DFT results

Ti replacing Y (Ti(Y)) in orthorhombic AgMg2Y (#63) (1 out of 8) was studied in HISS (remark: doubtful), where its total spin moment ms of the cell equals 1.997 Bohr magnetons.
Within DFT-PBEsol, a neutral Ni antisite on the Co site (Ni(Co)) in orthorhombic Co2NiRb2S4 (#69) (36-atom simulation cell) is found to have a total spin moment ms of the cell of 7 Bohr magnetons and a maximum local spin moment of 0.902 Bohr magnetons.
A neutral I vacancy in H6CdI2C2N2O2 (P-1) (30-atom cell) was studied in r²SCAN+rVV10, where its total spin moment ms of the cell equals 1 Bohr magnetons and its maximum local spin moment equals 0.283 Bohr magnetons.
A neutral Y self-interstitial (Y(i)) in monoclinic Mg3N8Si3Y2 (#6) (32-atom simulation cell) was studied in WC (remark: doubtful), where its total spin moment ms of the cell equals 0.000 Bohr magnetons and its maximum local spin moment equals 0.000 Bohr magnetons.
Fe replacing In (Fe(In)) in InN (1 out of 18) was studied in WC, where its total spin moment ms of the cell equals 4.926 Bohr magnetons and its maximum local spin moment equals 3.731 Bohr magnetons.
W replacing Pb (W(Pb)) in B1 PbTe (1 out of 16) was studied in DFT-PBEsol (remark: doubtful: the moment doesn't fit the electron count, so bands are partly filled on this k-mesh), where its total spin moment ms of the cell equals 3.007 Bohr magnetons and its maximum local spin moment equals 2.014 Bohr magnetons.
Within r²SCAN+D4, As replacing O (As(O)) in cubic O2Zn (1 out of 32) is found to have a total spin moment ms of the cell of 1 Bohr magnetons and a maximum local spin moment of 0.117 Bohr magnetons.
Ga replacing Cd (Ga(Cd)) (site 2 of 2) in trigonal CdHgTe3Zn (#156) (1 out of 8) was studied in DFT-HSE06 (remark: doubtful), where its total spin moment ms of the cell equals 0.000 Bohr magnetons and its maximum local spin moment equals 0.000 Bohr magnetons.
A neutral Ba-site vacancy (V(Ba)) (site 1 of 2) in trigonal Ba3NiO9Sb2 (#164) (30-atom simulation cell) was studied in r²SCAN+rVV10, where its total spin moment ms of the cell equals 6 Bohr magnetons and its maximum local spin moment equals 1.897 Bohr magnetons.
Within r²SCAN+rVV10, N substituting for O in Li8PtO6 (R-3) (4.17% N) is found to have a total spin moment ms of the cell of 1 Bohr magnetons and a maximum local spin moment of 0.595 Bohr magnetons.
Al substituting for Ge in La2GeMoO8 (I-4) (1 in 5) was studied in DFT-PBEsol, where its total spin moment ms of the cell equals 1 Bohr magnetons and its maximum local spin moment equals 0.162 Bohr magnetons.
A neutral Al-site vacancy (V(Al)) (site 5 of 6) in rhombohedral Al6GaN3P4 (#160) (42-atom simulation cell) was studied in HSEsol (remark: doubtful), where its total spin moment ms of the cell equals 1.012 Bohr magnetons.